We ran SevenNet-0 (machine-learned potential) on CaCdC₂O₆ [R3̄] and found that its ΔH_mix relative to CaCO₃ (R3̄c) and CdCO₃ (R3̄c) is 0.802 meV/atom.